We ran PBEsol+SOC on Ba2Ga7Sn in P-4m2 and found that its superconducting gap is 0.033 meV, its London penetration depth is 46 nm, its coherence length is 4200 nm, its Sommerfeld coefficient with phonon enhancement is 8.8 mJ/(K² mol of formula units), its states of both spins at Fermi level is 0.27 per eV per atom and its plasma energy is 5.1 eV.